First-principles data

In₂BAs₂Sb (#44)
functional: PBEsol
lowest zone-center optical phonon frequency (negative if imaginary): 48.81 cm^-1

SrCa₂LaRh (#123), constrained to the SrCa₂LaNi lattice
functional: PBEsol
calculated electronic band gap: 0.00 eV

Hg3ZnS4 (Amm2), at 2 GPa
functional: HISS
calculated smallest direct gap: 1.397 eV

Ga₂AlBAs₄ (#121)
functional: HSE06
calculated smallest direct gap: 1.668 eV

In₂Ga₃NAs₄ (#160), +1% (0001) biaxial strain
functional: PBEsol
lowest zone-center optical phonon frequency (negative if imaginary): 34.84 cm^-1

AlB2-type zirconium diboride
functional: TM
E_form: -1.11 eV/atom
measured: formation enthalpy = -320.6 kJ/mol (298 K)

Ge₆SiC (#6)
functional: PET-OMAD-S (machine-learned potential)
cell volume per atom: 19.3 Å³/atom

TaTi3C2 (Pm), on the lattice of HfTi3C2
functional: r2SCAN
avg. NN distance r_NN: 2.129 Å
average Ta-site bond length (3 nearest neighbors): 2.168 Å